First-principles data

formula & system & functional & remark & barrier to migrate 10 Å from its lowest site [eV] \\
\hline
single interstitial Ir atom in a-GeO2 & q = 0, cell-to-cell mean & HSE06 on r2SCAN geometries & not checked against measurements; a learned potential made the glass & 2.15 \\
single interstitial Ir atom in a-MgSiO3 & q = 0, cell-to-cell mean & r2SCAN+rVV10 on r2SCAN geometries & not checked against measurements; a learned potential made the glass & 2.35 \\